Simulation summary

When rhombohedral ordered In1.5Al0.5Se3 (space group R3, No. 146) (-1.5% biaxial strain in the (0001) plane) is calculated with DFT-r2SCAN, the cell volume per atom is 24.0 Å³ per atom.
When W2InGaO8 (space group Imm2) (at 6 GPa) is calculated with DFT-r2SCAN, the cell volume per atom is 11.0 Å³ per atom.
When orthorhombic AuPtRhY (space group Pmmm, No. 47) is calculated with DFT-r2SCAN, the cell volume per atom is 17.4 Å³ per atom.
We ran HSE03 on tetragonal AgAlPd2 (space group P4/mmm, No. 123) and found that its cell volume per atom is 15.2 Å³ per atom.
We ran Hartree-Fock on CdZnIn4O8 (space group R3m) and found that its cell volume per atom is 13.2 Å³ per atom.
When hexagonal Ag8HgSr2Zn (space group P-6m2, No. 187) is calculated with optB88-vdW, the cell volume per atom is 22.3 Å³ per atom.
When rhombohedral AsCd4P2Rb (space group R-3m, No. 166) (+0.5% biaxial strain in the (0001) plane) is calculated with DFT (LDA), the cell volume per atom is 24.4 Å³ per atom.
We ran DFT-PBEsol on Cd3Mg2S5 (space group I-4m2) and found that its cell volume per atom is 23.8 Å³ per atom.